formula & system & functional & remark & result \\
\hline
gas-phase reaction cyclo[C(CHCH2)CHCHCHCHCH] → cyclo[C(CHCH)CHCHCHCHCH] + H & - & rev-vdW-DF2//PBE0-D3(BJ) & not checked against measurements & ΔH_298K of reaction 458.3 kJ/mol \\
vapor-phase conversion of Ir(acac)(CO) into Ir(SiH$_{3}$)$_{2}$(acac)(CO) by oxidative addition of Si$_{2}$H$_{6}$ & acac: acetylacetonate & PBE0-D3(BJ)//ωB97X-D3(BJ) & the same calculation in ωB97M-V missed its lab check on transition metals' reaction enthalpies & 298 K reaction enthalpy -291.0 kJ/mol \\
gas-phase reaction Si2H6 → SiH4 + SiH2 & - & ωB97M-V//PBE0-D3(BJ) & this method missed its lab check & ΔH_298K of reaction 217.2 kJ/mol \\
insertion channel of the gas-phase SiF$_{2}$ + MoO$_{2}$I$_{2}$ reaction leading to MoO$_{2}$(SiF$_{2}$I)I & - & CCSD(T)//ωB97X-D3(BJ) & the same calculation in ωB97M-V missed its lab check on transition metals' reaction enthalpies; a species has a lower, rearranged form & 298 K reaction enthalpy -81.5 kJ/mol \\